Calculated properties

When BiNi2LaC (Cmcm) is calculated with HSE06, the E_f is -0.20 eV per atom.
We ran MACE-MPA-0+D3(BJ) (machine-learned potential) on BeS (P63/mmc) and found that its E_f is -0.65 eV per atom. In experiments on BeS (F-43m), the formation enthalpy is -234.3 kJ/mol, or -1.2142 eV/atom (298 K).
When ZrSnNa2Se3S (Pm) is calculated with SevenNet-l3i5 (machine-learned potential), the E_f is -1.08 eV per atom.
We ran LDA on Sn2ZrHfS8 (I-4m2) and found that its E_f is -0.95 eV per atom.
We ran HSE06 on GaPtCa2O6 (R-3) and found that its E_f is -1.79 eV per atom.
We ran HSE06 on Al2Cu2NiPtTi2 (P-4m2) (remark: doubtful: it includes the strain energy of another functional's geometry) and found that its E_f is -0.66 eV per atom.
We ran HSE06 on CuW2Ta2 (C2/m) and found that its E_f is 0.22 eV per atom.
We ran GAM on ZnHg3Cd2S6 (Cm) and found that its E_f is -0.27 eV per atom.
When Ga2BaTe4 (P4/nbm) is calculated with PBEsol+D3(BJ) (remark: doubtful: it includes the strain energy of another functional's geometry), the E_f is -0.69 eV per atom.
We ran r2SCAN+D3(BJ) on AgPtCd6 (Amm2) and found that its E_f is -0.15 eV per atom.
We ran HSE06 on AlPt3Hf2 (R-3m) and found that its E_f is -1.09 eV per atom.
We ran r2SCAN-L on AlZnRhIr (F-43m) and found that its E_f is -0.72 eV per atom.
We ran rev-vdW-DF2 on ordered HfSe1.5Te0.5 (Cm) (remark: doubtful: it includes the strain energy of another functional's geometry) and found that its E_f is -1.21 eV per atom.
When SnCdNaRbS4 (I-4) is calculated with LDA, the E_f is -0.91 eV per atom.
When NbAl2KO6 (R3) is calculated with r2SCAN+D3(BJ) (remark: doubtful: it includes the strain energy of another functional's geometry), the E_f is -2.86 eV per atom.
When ordered WTe0.25Se1.75 (Cm) is calculated with r2SCAN+rVV10, the E_f is -0.54 eV per atom.
When Ru2Si (P-62m) is calculated with HSE06 (remark: doubtful: it includes the strain energy of another functional's geometry), the E_f is -0.46 eV per atom.
When ZnCu2Sc (Fm-3m) is calculated with optB88-vdW, the E_f is -0.33 eV per atom.
We ran r2SCAN+rVV10+SOC on Sb3AsS2Se4 (Cm) and found that its E_f is -0.24 eV per atom.
When LiNaS (F-43m) is calculated with PBEsol+D3(BJ), the E_f is -1.25 eV per atom.
We ran PBEsol on HfTa2C2Si (I4mm) and found that its E_f is -0.37 eV per atom.
We ran r2SCAN on AgLu3O6 (P2/m) and found that its E_f is -2.87 eV per atom.
When Al5CoTaTi (P4/mmm) is calculated with AM05 (remark: not the ground state), the E_f is -0.22 eV per atom.
When Pt5ScP (P4/mmm) is calculated with HSE06, the E_f is -1.04 eV per atom.